According to BEEF-vdW, a Fe substitutional on Co in Ti2Mn2IrCoGe2 in #115 (1 out of 4) (remark: doubtful: it includes the strain energy of another functional's geometry) has a substitutional energy of 0.08 eV.

According to r²SCAN+SOC, Mg6Pt2Ag(10-10) in #164 (8.0 Å thin film) (remark: doubtful) has a DOS near EF (about ±0.2 eV) of 0.356 states/eV per atom.

At the PBEsol level, CrAsTe(001) in #198 (6.3 Å thin film) shows a net spin moment of 0.98 μB/atom.

At the PBEsol level, CaMg2Tl4Al2 in #12 shows a formation enthalpy of -0.04 eV atom⁻¹.

According to r²SCAN+rVV10, Rh substituting for Os (site 2 of 2) in OsSi2 in Cmce (1 in 8) (remark: doubtful: it includes the strain energy of another functional's geometry) has a substitutional energy of 0.62 eV.

According to PBEsol, a Fe substitutional on Al in LaPtNiAl in #160 (1 out of 8) has a DOS near EF (about ±0.4 eV) of 0.607 states/eV per atom, a spin polarization near EF of -11.06 % and a max. atomic spin moment ms of 2.603 μB.

According to HSE06, Pt4Si in P4/nmm (remark: doubtful) has a DOS near EF (about ±0.2 eV) of 0.393 states/eV per atom.

According to r²SCAN+rVV10, TiSi in Cmmm has a DOS near EF (about ±0.2 eV) of 0.511 states/eV per atom and an average Fermi velocity of 4.614 10⁵ m/s.